Simulation summary

The reaction [C6H4N3]* + HfCp(NMe2)3 → NMe2* + [C6H4N3]Hf(C5H5)(NMe2)2 (HfCp(NMe2)3 = (cyclopentadienyl)tris(dimethylamido)hafnium) at a full inhibitor layer of benzotriazole (bound by benzotriazole + NH2* → C6H4N3* + NH3; 3.4 per nm²) on a-Si₃N₄ slab terminated by NH₂ (4.3 nm⁻²) and NH (4.3 nm⁻²) (1.16 nm² cell, gas at 10 Pa) was studied in transition-state theory on optB88-vdW//r2SCAN+rVV10 (remark: not checked against measurements; from a constrained structure, not a true saddle; its edge-sharing tetrahedra may be unusually reactive; one patch of a glass that a learned potential made; the slab has a lower form; with estimated vibrations), where its Arrhenius activation energy Ea with the adsorbed state as initial state, T = 250 °C equals 4.94 eV, its log k (base 10, k in s⁻¹) for the surface reaction from the adsorbed state at 250 °C equals -36.6 and its log10 of the reactive sticking coefficient at 250 °C equals -47.1. The reaction O-H* + HfCp(NMe2)3 → O-Hf(C5H5)(NMe2)2* + HNMe2 (HfCp(NMe2)3 = (cyclopentadienyl)tris(dimethylamido)hafnium) at a full inhibitor layer of butyl(dimethylamino)dimethylsilane (bound by SiMe2(nBu)(NMe2) + H* → SiC6H15* + C2H7N; 2.1 per nm²), less one molecule per cell, on amorphous SiO₂ with 4.1 OH per 100 Å² of surface (1.45 nm² cell, gas at 10 Pa) was studied in transition-state theory on HSE06-D3(BJ)//r2SCAN+rVV10 (remark: not checked against measurements; an unconfirmed saddle; one patch of a glass that a learned potential made; the slab has a lower form; with estimated vibrations), where its Arrhenius activation energy Ea with the adsorbed state as initial state, T = 250 °C equals 0.09 eV, its log k (base 10, k in s⁻¹) for the surface reaction from the adsorbed state at 250 °C equals 10.8, its log10 of the back-reaction rate constant in s⁻¹ at 250 °C equals 5.5 and its log10 of the reactive sticking coefficient at 250 °C equals 0.0. Within transition-state theory on optB88-vdW//r2SCAN+rVV10, the reaction Hf(NMe2)4 → C8H23HfN4* + H* (by C-H scission; Hf(NMe2)4 = tetrakis(dimethylamido)hafnium) at a full inhibitor layer of methanethiol (bound by MeSH → CH3S* + ½ H2; 8.1 per nm²) on clean (110) facet of W (1.48 nm² cell, gas at 10 Pa) (remark: not checked against measurements; with estimated vibrations) is found to have an Arrhenius activation energy Ea with the adsorbed state as initial state, T = 250 °C of 3.58 eV, a log k (base 10, k in s⁻¹) for the surface reaction from the adsorbed state at 250 °C of -26.0 and a log10 of the reactive sticking coefficient at 250 °C of -37.1. The reaction CoCp(CO)2 → Co(C5H5)(CO)* + CO* (CoCp(CO)2 = dicarbonyl(cyclopentadienyl)cobalt) at a full inhibitor layer of aniline (bound by aniline → C6H6N* + ½ H2; 1.9 per nm²) on clean (0001) facet of Ru (1.57 nm² cell, gas at 10 Pa) was studied in transition-state theory on rev-vdW-DF2//r2SCAN+rVV10 (remark: not checked against measurements; its electronic state is in doubt; with estimated vibrations), where its Arrhenius activation energy Ea with the adsorbed state as initial state, T = 250 °C equals 0.49 eV, its log k (base 10, k in s⁻¹) for the surface reaction from the adsorbed state at 250 °C equals 8.4, its log10 of the back-reaction rate constant in s⁻¹ at 250 °C equals 3.5 and its log10 of the forward rate per site in s⁻¹ at 250 °C, ignoring the reverse reaction equals 4.2. Within transition-state theory on r2SCAN+rVV10, the reaction [C4H10O3P]* + MoO2Cl2 → Cl* + [C4H10O3P]MoO2Cl* at a full inhibitor layer of butylphosphonic acid (bound by BuPO3H2 → PC4H10O3* + ½ H2; 5.4 per nm²) on clean (111) facet of Cu (1.48 nm² cell, gas at 10 Pa) (remark: not checked against measurements; a higher saddle may lie on the way; from a constrained structure, not a true saddle; the top may be a constrained point on the way into the layer; with estimated vibrations) is found to have an Arrhenius activation energy Ea with the adsorbed state as initial state, T = 400 °C of 1.07 eV, a log10 of the prefactor of the reaction from the adsorbed state in s⁻¹ at 400 °C of 13.0, a log k (base 10, k in s⁻¹) for the surface reaction from the adsorbed state at 400 °C of 4.9 and a log10 of the forward rate per site in s⁻¹ at 400 °C, ignoring the reverse reaction of -5.5. Within transition-state theory on r2SCAN+rVV10, the reaction MoCp2H2 → MoH(C5H5)2* + H* (MoCp2H2 = bis(cyclopentadienyl)dihydridomolybdenum) at a full inhibitor layer of aniline (bound by aniline → C6H6N* + ½ H2; 2.6 per nm²), less one molecule per cell, on clean (110) facet of Mo (1.54 nm² cell, gas at 10 Pa) (remark: not checked against measurements; with estimated vibrations) is found to have an Arrhenius activation energy Ea with the adsorbed state as initial state, T = 250 °C of 0.29 eV, a log10 of the prefactor of the reaction from the adsorbed state in s⁻¹ at 250 °C of 13.1, a log k (base 10, k in s⁻¹) for the surface reaction from the adsorbed state at 250 °C of 10.3, a log10 of the back-reaction rate constant in s⁻¹ at 250 °C of 6.8 and a log10 of the reactive sticking coefficient at 250 °C of 0.0. The reaction O-H* + Hf(OtBu)4 → O-Hf(OtBu)3* + tBuOH (Hf(OtBu)4 = tetrakis(tert-butoxo)hafnium) at a full inhibitor layer of butylphosphonic acid (bound by BuPO3H2 + OH* → PC4H10O3* + H2O; 3.3 per nm²), less one molecule per cell, on amorphous HfO₂ with 6.7 OH per 100 Å² of surface (1.19 nm² cell, gas at 10 Pa) was studied in transition-state theory on HSE06-D3(BJ)//r2SCAN+rVV10 (remark: not checked against measurements; a surface atom is drawn up, over an unknown barrier; an unconfirmed saddle; crowded by its periodic images; one patch of a glass that a learned potential made; with estimated vibrations), where its Arrhenius activation energy Ea with the adsorbed state as initial state, T = 250 °C equals 0.89 eV and its log k (base 10, k in s⁻¹) for the surface reaction from the adsorbed state at 250 °C equals 3.7. The reaction O-H* + MoOF4 → O-MoOF3* + HF on TiN(111), with a full layer of O in the places of the next N, and H on one O in three (0.93 nm² cell, gas at 10 Pa) was studied in transition-state theory on rev-vdW-DF2//r2SCAN+rVV10 (remark: this method missed its lab check on sticking probabilities; crowded by its periodic images; the adsorbed molecule is an ion; with estimated vibrations), where its Arrhenius activation energy Ea with the adsorbed state as initial state, T = 250 °C equals 0.29 eV and its log k (base 10, k in s⁻¹) for the surface reaction from the adsorbed state at 250 °C equals 9.6. The reaction O-H* + Ru(EtCp)2 → O-Ru(EtCp)* + EtCpH (Ru(EtCp)2 = bis(ethylcyclopentadienyl)ruthenium) at a full inhibitor layer of bis(dimethylamino)dimethylsilane (bound by SiMe2(NMe2)2 + H* → SiC4H12N* + C2H7N; 1.8 per nm²), less one molecule per cell, on amorphous Al2O3 with 7.2 OH per nm² (1.11 nm² cell, gas at 10 Pa) was studied in transition-state theory on optB88-vdW//r2SCAN+rVV10 (remark: not checked against measurements; an unconfirmed saddle; one patch of a glass that a learned potential made; the slab has a lower form; with estimated vibrations), where its Arrhenius activation energy Ea with the adsorbed state as initial state, T = 250 °C equals 1.78 eV, its log k (base 10, k in s⁻¹) for the surface reaction from the adsorbed state at 250 °C equals -5.1, its log10 of the back-reaction rate constant in s⁻¹ at 250 °C equals 10.5 and its log10 of the reactive sticking coefficient at 250 °C equals -11.1.